DFT results

crystal; space group; system; theory; remark; result
monoclinic HfO2; P21/c; N on O's site next to Nb on Hf's site, in its lowest form at each charge; r2SCAN; not checked against measurements; "V_rel (q = 0) -1.7 Å3; slope of the defect formation energy versus biaxial strain in the (001) plane (tensile positive) for charge state 0 54 meV/%; ∂E_form/∂ε for [100] uniaxial loading with free lateral relaxation, tensile strain positive, charge 0 13 meV/%"
wurtzite aluminum nitride; -; Ti incorporated on the Al sublattice paired with Hf incorporated on the Al sublattice, most stable configuration of each charge state; r2SCAN; not checked against measurements; "V_rel (q = 0) 13.7 Å3; slope of the defect formation energy versus biaxial strain in the (001) plane (tensile positive) for charge state 0 -332 meV/%; lowest slope of formation energy vs. tensile strain among defect orientations, uniaxial stress along [100], charge 0 -149 meV/%; dE_f/dε for uniaxial stress ∥ [100] (ε > 0 in tension, q = 0, max. over orientations) -68 meV/%"
theta-aluminum oxide; -; vacancy on the O sublattice paired with Hf incorporated on the Al sublattice, most stable configuration of each charge state; DD-r²SCAN; not checked against measurements; "V_rel (q = -1, EF = VBM) 8.3 Å3; Ω_rel for q = -1 with EF at the conduction-band minimum 1.0 Å3; linear strain dependence of the formation energy under in-plane biaxial tension on (001), defect charge -1, Fermi level pinned at the valence band edge -260 meV/%; strain sensitivity of the charged-state formation energy at the VBM, q = -1, uniaxial tensile stress along [100], signed per unit tensile strain 5 meV/%"